Simulation summary

Compound & Symmetry & System & Method & Result \\
\hline
Ag3PO3 & R3c & - & PBEsol & electron effective mass 0.51 electron masses \\
spinel ZnGa$_2$O$_4$ & - & [111] axis strained uniaxially by +1% & MACE-MPA-0 (machine-learned potential) & volume 10.9 Å³ per atom \\